## sodium gold oxide Na₂AuO₂ (space group I4/mmm)
r2SCAN meta-GGA results
enthalpy of formation: -1.06 eV/atom

## strontium copper silver arsenide Sr₂Cu₃AgAs₄ (space group P4̄m2)
r2SCAN meta-GGA results
enthalpy of formation: -0.58 eV/atom

## hafnium zirconium nitride Hf₃ZrN (space group Immm)
r2SCAN meta-GGA results
enthalpy of formation: -0.73 eV/atom

## MgPtO2 (space group Cmmm)
r2SCAN meta-GGA results
enthalpy of formation: -1.67 eV/atom

## Zr2Au3Zn5 (space group Cmc21)
r2SCAN meta-GGA results
enthalpy of formation: -0.37 eV/atom

## Y11Zn4Al9 (space group Cmmm)
r2SCAN meta-GGA results
enthalpy of formation: -0.42 eV/atom

## Nd7NiBr12 (space group R-3)
r²SCAN+rVV10 results
enthalpy of formation: -1.82 eV/atom

## HfTaSb (space group I4/mmm)
r2SCAN meta-GGA results
enthalpy of formation: -0.41 eV/atom

## intermetallic WRh₂Ir (space group Ama2)
r2SCAN meta-GGA results
enthalpy of formation: -0.32 eV/atom

## Ti3Si (space group P63/mmc)
r2SCAN meta-GGA results
enthalpy of formation: -0.48 eV/atom

## intermetallic NdPdSn (space group P6̄2m)
r2SCAN meta-GGA results
enthalpy of formation: -0.97 eV/atom

## LiY₃SiS₇ (space group P6₃)
r2SCAN meta-GGA results
enthalpy of formation: -1.92 eV/atom

## NdBN2 (space group R-3c)
r2SCAN meta-GGA results
enthalpy of formation: -1.53 eV/atom

## europium platinum arsenide EuPt₂As₂ (space group P4/nmm)
r2SCAN meta-GGA results
enthalpy of formation: -0.88 eV/atom

## yttrium nickel germanide YNi₄Ge (space group Cmmm)
r2SCAN meta-GGA results
enthalpy of formation: -0.48 eV/atom

## intermetallic RhCuZnGa (space group F4̄3m)
r2SCAN meta-GGA results
enthalpy of formation: -0.35 eV/atom

## rubidium sodium uranium bromide RbNaUBr₆ (space group P3̄1c)
r²SCAN+U results
enthalpy of formation: -1.77 eV/atom

## intermetallic Sr₃Pt₅Al₆ (space group Pmmn)
r2SCAN meta-GGA results
enthalpy of formation: -0.96 eV/atom

## lithium lutetium osmium oxide LiLu₂OsO₆ (space group P2₁/c)
r2SCAN meta-GGA results
enthalpy of formation: -2.69 eV/atom

## potassium tin sulfide KSnS₄ (space group P2₁/c)
r²SCAN+rVV10 results
enthalpy of formation: -0.70 eV/atom

## SrSnSeS (space group Pmm2)
r²SCAN+rVV10 results
enthalpy of formation: -1.42 eV/atom

## Pu2Cl3F (space group C2/m)
r²SCAN+U results
enthalpy of formation: -2.62 eV/atom

## intermetallic Mg₂InGa₆ (space group Immm)
r2SCAN meta-GGA results
enthalpy of formation: -0.06 eV/atom

## radium europium telluride RaEuTe₂ (space group R3̄m)
r²SCAN+rVV10 results
enthalpy of formation: -1.95 eV/atom